Simulation summary

* CaCu2Si in P63/mmc, hexagonal, wavelength: 555, thickness: 10: GGA-PBEsol yellowness b* 5, chroma C* 8, share of sunlight that a flat surface absorbs 40 %, transmittance of daylight through a film 10 nm thick 42 %, width of the hyperbolic range of photon energy 0.12 eV, contrast of the reflectance between polarisations at 555 nm 9 points